Computed values

formula & space group & theory & DOS at the Fermi level [per eV per atom] \\
\hline
Mg$_{8}$Au$_{3}$Sn$_{2}$ & Cmmm & DFT-r2SCAN & 0.23 \\
Y12Co5Al & Immm & DFT-r2SCAN & 0.66 \\